Simulation summary

## ordered Mg0.5Zn0.5Cl2 (P-4m2)
rev-vdW-DF2 results
CBM effective mass: 0.44 m_0

## BiCl3, two-dimensional crystal
revPBE results
CBM effective mass: 0.83 m_0

## YGa3O6 (R3)
GGA-PBE results
CBM effective mass: 0.28 m_0

## Bi2Te2Se, two-dimensional crystal, biaxial in-plane strain ε = +0.8%
LDA results
CBM effective mass: 0.08 m_0

## 2H β-GaSe, external pressure of 1.5 GPa
LDA results
CBM effective mass: 0.32 m_0
measured: GaSe (hexagonal, P63/mmc) at ambient pressure: electron mass 1.6 m_e (along c)

## BaSrHf2O6 (P4/mmm), +4.5% shear strain between [001] and [110]
r²SCAN results
remark: doubtful: the result may have an error that comes from the set-up or the analysis
CBM effective mass: 0.48 m_0

## Si2GeO6 (C222), +0.8% uniaxial strain along [100]
GGA-PBE results
CBM effective mass: 0.54 m_0

## Sc2GeSiO7 (Cm)
revTPSS results
CBM effective mass: 2.25 m_0